DFT results

Formula & Space group & Case & Theory & Outer atoms move out from slab middle (Bi) [Å] \\
\hline
CaBiVO5 & Pbca & (010) surface, ending in Bi over O & r²SCAN & -0.12 \\